First-principles data

monolayer α-In₂Se₃, at -4% biaxial strain, uniform polarization reversal at fixed lattice, starting with the fourfold metal below and sixfold above, s is the path length over all atoms by r2SCAN+rVV10 (remark: not checked against measurements) -> electrostatic potential step at s = 2.93 Å (vacuum above minus below) -0.05 V, electrostatic potential step at s = 3.38 Å (vacuum above minus below) 0.33 V, electrostatic potential step at s = 3.85 Å (vacuum above minus below) 0.79 V, electrostatic potential step at s = 4.29 Å (vacuum above minus below) 1.09 V, electrostatic potential step at s = 4.69 Å (vacuum above minus below) 1.28 V, electrostatic potential step at s = 5.08 Å (vacuum above minus below) 1.38 V